First-principles data

r²SCAN gives monoclinic LaY3Pd4 intermetallic in Pm, no. 6 a states at the Fermi level of 0.66 per eV per atom.

r²SCAN gives orthorhombic YScGa intermetallic in Pnma, no. 62 a states at the Fermi level of 0.57 per eV per atom.